| compound | symmetry | case | method | remark | result |
|---|---|---|---|---|---|
| Ti4CN3 | Cmmm | neutral Ti vacancy (next to 2 C and 4 N), 32-atom cell, from the pure elements | optB86b-vdW | doubtful: it includes the strain energy of another functional's geometry | energy of formation 5.02 eV |
| InGaSb2 | P3m1 | - | PET-MAD-S 1.6 (machine-learned potential) | - | lowest optical-branch frequency at the BZ center (negative for an imaginary mode) 40.79 cm⁻¹ |
| ThAu2Al2 | P4/nmm | - | r2SCAN+D3(BJ)-ATM | - | D(E) averaged from about 0.4 eV below to about 0.4 eV above EF 0.374 states/eV per atom |
| orthorhombic ordered Ta₀.₅Nb₁.₅CN | Pmm2 | - | TPSS | - | D(E) averaged from about 0.4 eV below to about 0.4 eV above EF 0.541 states/eV per atom |
| triclinic Ti₅La₄Te₃O₂₄ | P1 | point defect Vac_Ti (q = 0) (site 1 of 5), 36-atom simulation cell, with respect to the elemental phases | GGA-PBE | - | energy of formation 11.14 eV |
| monoclinic silicon carbide | C2 | - | GFN1-xTB (tight binding) | - | D(E) averaged from about 0.4 eV below to about 0.4 eV above EF 0.211 states/eV per atom |
| In2AsSb | P3m1 | - | optB88-vdW | - | average volume per atom 33.4 A^3/atom |
| B2 ZrRu | Pm-3m | - | WC | - | calculated bandgap energy 0.00 eV |